Crystal	Symmetry	System	Functional	¹⁴N Fermi contact hyperfine constant [MHz]	Axial part b of the ¹⁴N hyperfine interaction (A∥ = a$_{iso}$ + 2b) [MHz]	C$_Q$(¹⁴N) [MHz]	net unpaired spin inside the atomic Voronoi polyhedron [electrons]
beta-Si$_3$N$_4$	P6$_3$/m, hexagonal	complex of P incorporated on the Si sublattice and C incorporated on the N sublattice, charge +1, spin 1/2, on the N site with 3 Si at a mean 1.73 Å, about Cs symmetry, nucleus: N with 3 Si at 1.73 to 1.75 Å, 2.82 Å from the atom with the most spin, mean of 2 alike	DD-PBE0 on HSE06 geometries	7.42	3.99	-1.83	0.070